| formula | space group | system | functional | remark | result |
|---|---|---|---|---|---|
| host Hf-O bond close to the interface of an amorphous HfO₂ film on amorphous InGa₃Zn₂O₈ | - | 1.6 Å into the amorphous HfO2 from interface 2, total charge 0, reaction: Hf-O + H2 → Hf-H + H-O | r2SCAN+rVV10 | one path at one site in one model; not checked against measurements | energy of the initial state relative to the neutral site alone and H2 in the gas 0.51 eV; energy of the transition state relative to the neutral site alone and H2 in the gas 1.40 eV; energy of the final state relative to the neutral site alone and H2 in the gas 1.10 eV |
| Hf₂Si₂O₅N₂ in the amorphous state | - | reaction Si-N + NH3 → Si-NH2 + H-N of one molecule with one Si-N bond, one typical site, r(Si–N) = 1.72 Å, CN of attacked Si = 2 O + 2 N, CN of leaving N = 3 Si, θ(Si–N–Si) = 109°, 128° from the reacting bond | rev-vdW-DF2 on r2SCAN+rVV10 geometries | not checked against measurements; a learned potential made the glass; the search is unsure in glasses with a metal | energy of the molecule beside the bond before it reacts (relative to the free gas and the empty glass) 0.37 eV |
| CH₂NH on the (111) surface of nickel | - | - | rev-vdW-DF2 | - | zero-point energy change on adsorption 0.03 eV; net Bader charge on the adsorbate -0.39 e; work function change on adsorption (one adsorbate per 0.85 nm²) -0.78 eV; highest harmonic wavenumber of the adsorbate 3361 cm-1 |
| the gas-phase reaction Ru(tmm)(CO)2 + SiH3NHSiH3 → RuH(N(SiH3)2)(tmm)(CO)2 | - | second reactant: a molecular model of an imide bridge; surface modeled: silicon nitride; tmm: trimethylenemethane | PW6B95-D3(BJ)//ωB97X-D3(BJ) | not checked against measurements | activation enthalpy at 298 K (from separated reactants, triplet path) 226.2 kJ/mol |
| amorphous indium gallium zinc oxide with an atomic ratio of In:Ga:Zn = 10:1:1 | - | O atom (neighbours Zn at 1.94 Å (which has 4 O), Ga at 1.99 Å (5 O), In at 2.19 Å (6 O), In at 2.37 Å (6 O); 1.52 Å from the defect) at an O vacancy (charge +2; the missing O was bonded to 3 In and 1 Zn; nearest metals Zn at 2.1 Å, In at 2.2 Å, In at 2.3 Å, In at 2.3 Å and Ga at 3.4 Å), convolved with a 1 eV broadening function, energies calibrated on the observed peak of ZnO | r2SCAN with a full core hole | such values missed their lab check; a learned potential made the glass | onset of the O K-edge absorption (where the cross-section reaches 0.25 Mb) 532.14 eV; centroid of the O K-edge absorption (over 528 to 548 eV) 538.42 eV; peak energy of the O K-edge absorption (1st of 2 peaks) 534.4 eV; peak energy of the O K-edge absorption (2nd of 2 peaks) 539.3 eV |
| gaseous RhO2⁻ | - | singlet, anion of: rhodium dioxide | PBE0-D3(BJ)//ωB97X-D3(BJ) | - | electronic energy of the triplet relative to the singlet 0.25 eV |
| Ba₂Pd intermetallic | Pnma, #62 | DFT-r2SCAN optimised structure, b0 < a0 < c0 | LAK + Boltzmann transport with a constant mean free path | the same calculation in r2SCAN missed its lab check; so anisotropic that a polycrystal's value can lie far from the mean | ordinary weak-field Hall coefficient at 295 K (negative if electron-like) (field along a) 8.49 ×10⁻¹⁰ m³/C; ordinary weak-field Hall coefficient at 295 K (negative if electron-like) (field along b) 7.77 ×10⁻¹⁰ m³/C; ordinary weak-field Hall coefficient at 295 K (negative if electron-like) (field along c) 2.64 ×10⁻¹⁰ m³/C; ordinary weak-field Hall coefficient at 295 K (negative if electron-like) (averaged over directions) 6.30 ×10⁻¹⁰ m³/C |
| w-Al₀.₆₇Sc₀.₃₃N with Be at 12.5% of the metal sites and charge-balancing vacancies at 4.17% of the N sites | - | cell and ions relaxed to zero stress, single Al₂₆Sc₁₆Be₆N₄₆ SQS cell | HSE06 hybrid DFT | not checked against measurements | lattice constant a 3.274 Å; lattice constant c 4.850 Å |